Crystal, Space group, System, Functional, Remark, Result, experiment
Al₂PtRh, "Pmmm, No. 47", -, DFT (PBEsol), -, Hill-averaged Poisson ratio 0.343; longitudinal acoustic velocity (polycrystalline average) 5.359 km/s; transverse sound velocity vt of the polycrystalline aggregate 2.623 km/s; Debye temperature ΘD from the average sound velocity 366.3 K, -
AuBC₄N₄, "P4̄3m, No. 215", -, r2SCAN meta-GGA, doubtful, orientationally averaged effective hole mass (harmonic average) 3.096 m₀, -
AlCd₂AuSe₄, "I4̄2m, No. 121", on the lattice of AgCd2AlSe4, HSE06 hybrid DFT, -, calculated band gap 1.16 eV, -
Zn₂Cd₄Se₂Te₃S, "P1, No. 1", +1% biaxial strain in the (100) plane, DFT (PBEsol), -, volume per atom 28.5 Å³/atom, -
Au₂Pt₄Cd₅Mg, "I4/mmm, No. 139", -, DFT (PBEsol), -, ΔHf -0.36 eV atom⁻¹, -
Zn₂TaMg, "Fm3̄m, No. 225", -, DFT (PBEsol), doubtful: two programs disagree under PBEsol, room-temperature resistivity 33.0 micro-ohm cm, -
SiGe, "C2/m, No. 12", at 2 GPa, PET-MAD-S 1.6 (machine-learned potential), -, volume per atom 20.9 Å³/atom, -
HfNa₂O₃, "C2/c, No. 15", -, r2SCAN meta-GGA, -, electron effective mass m* 0.51 m₀, -
CaSb₂S₃O, "Cm, No. 8", -, HSE06 hybrid DFT, -, lowest optical-branch frequency at the BZ center (negative for an imaginary mode) -104.5 1/cm, -
alpha-cristobalite GeO2, P41212, "+2.25% uniaxial strain along [100], other dimensions held", HISS, -, "calculated direct gap Eg,dir 6.801 eV; energy difference ΔE with respect to the unstrained lattice 1.139 meV atom⁻¹; σ (uniaxial, tension positive) 1.046 GPa", "unstrained GeO2 (rutile, P42/mnm): band gap = 4.68 eV"
B2 AlPd, -, -1.2% biaxial strain in the (001) plane, EAM (force field), -, volume per atom 16.3 Å³/atom, -
Ta₂ScLaO₈, "C2, No. 5", -2% biaxial strain in the (100) plane, r2SCAN+SOC, -, volume per atom 12.1 Å³/atom, -
ZnCdMg₂O₄, "I4̄2m, No. 121", -, AM05, without LO-TO splitting, highest optical phonon frequency at Γ 524 1/cm, -
CdSn4Te5, I4, -, r2SCAN meta-GGA, -, volume per atom 31.4 Å³/atom, -
CuBiSeO, "P4/nmm, No. 129", at 3 GPa, PET-OMAD-S (machine-learned potential), -, average lattice thermal conductivity at 300 K 2.164 W/(m K); lattice thermal conductivity perpendicular to the c axis at 300 K 2.710 W/(m K); κph ∥ c at 300 K 1.073 W/(m K); direction-averaged lattice contribution to the thermal conductivity at 300 K with every element isotopically pure 2.168 W/(m K), "CuBiSeO (P4/nmm): thermal conductivity = 1.02 W/(m K) (undoped, literature value), thermal conductivity = 0.9 W/(m K) (298 K, undoped, total), thermal conductivity = 0.52 W/(m K) (298 K, lattice part, undoped, electronic part subtracted via Wiedemann-Franz)"
AlIn₃As₂Sb₂, "P3m1, No. 156", -, DFT (PBEsol), doubtful, κph ∥ c at 300 K 4.621 W/(m K), -